[DFT (r2SCAN)] WNa5O4N [Cmc2_1]: effective hole mass parallel to a = 8.9 m0, mh* (∥ c) = 13 m0, m*h,b = 40 m0
[DFT (r2SCAN)] IrY4Si3 [Pmm2]: ΔHf = -0.9 eV/atom
[r2SCAN+U] K2NaPuF8 [I4/mmm]: E_hull = 16 meV atom⁻¹, crystallographic density Dx = 4.44 g/cm3
[DFT (r2SCAN)] CuAuZnAl [F-43m]: elastic constant C11 = 144 GPa, elastic constant C12 = 138 GPa, elastic constant C44 = 76.8 GPa